According to r²SCAN, InY2Se (#194) has a calculated Eg of 0.00 eV.
At the r²SCAN level, the (105) surface of Sc3PS2 (#71) shows a surface energy σ of 0.85 J/m^2.